Simulation summary

PBEsol+DMFT run on CrMn₂Co (Fm-3m), (110) biaxial strain, ε = +1.6% finished: largest lasting moment of a d shell in the paramagnet = 1.775 μB, largest instantaneous moment of a d shell = 2.611 μB, mass enhancement of the quasiparticles = 3.206
PBEsol+DMFT run on TaNb₂Si₆ (C222) finished: largest lasting moment of a d shell in the paramagnet = 0.091 μB, largest instantaneous moment of a d shell = 1.710 μB, mass enhancement of the quasiparticles = 1.042
PBEsol+DMFT run on Fe₆In₂SnPb₃ (Imm2), at 3 GPa (remark: not the ground state) finished: largest lasting moment of a d shell in the paramagnet = 1.833 μB, largest instantaneous moment of a d shell = 2.335 μB, mass enhancement of the quasiparticles = 4.901
PBEsol+DMFT run on Sc₄ZrFe₅ (P4/mmm) finished: largest lasting moment of a d shell in the paramagnet = 1.427 μB, largest instantaneous moment of a d shell = 2.140 μB, mass enhancement of the quasiparticles = 2.225
PBEsol+DMFT run on Zn₃Cu₂O₅ (Immm) finished: largest lasting moment of a d shell in the paramagnet = 0.749 μB, largest instantaneous moment of a d shell = 0.909 μB
PBEsol+DMFT run on NiVO₄ (C2/m) finished: largest lasting moment of a d shell in the paramagnet = 0.877 μB, largest instantaneous moment of a d shell = 1.450 μB, mass enhancement of the quasiparticles = 3.054
PBEsol+DMFT run on MgV2O5 (Cmcm), -2.4% uniaxial strain along [001] finished: largest lasting moment of a d shell in the paramagnet = 1.015 μB, largest instantaneous moment of a d shell = 1.594 μB
PBEsol+DMFT run on Co₆BGe₂ (P-62m) finished: largest lasting moment of a d shell in the paramagnet = 0.479 μB, largest instantaneous moment of a d shell = 1.475 μB, mass enhancement of the quasiparticles = 1.806
PBEsol+DMFT run on RuAgF6 (P-31c), at 10 GPa finished: largest lasting moment of a d shell in the paramagnet = 2.639 μB, largest instantaneous moment of a d shell = 2.845 μB
PBEsol+DMFT run on MgRhCo2C (P4/mmm), +1.5% biaxial strain in the (001) plane finished: largest lasting moment of a d shell in the paramagnet = 0.511 μB, largest instantaneous moment of a d shell = 1.473 μB, mass enhancement of the quasiparticles = 2.208
PBEsol+DMFT run on V₂MnSn₅Si (C2), (001) biaxial strain, ε = +2.4% finished: largest lasting moment of a d shell in the paramagnet = 3.066 μB, largest instantaneous moment of a d shell = 3.309 μB
PBEsol+DMFT run on Nb2RuIrO8 (Imm2), +0.5% biaxial strain in the (001) plane finished: largest lasting moment of a d shell in the paramagnet = 0.802 μB, largest instantaneous moment of a d shell = 1.424 μB